{"formula": "TmMg7Pd8Sn8", "sg": "F-43m", "xc": "the free ion's multiplets", "300 K effective moment of the f-block ion in the free-ion limit [μB]": 7.6}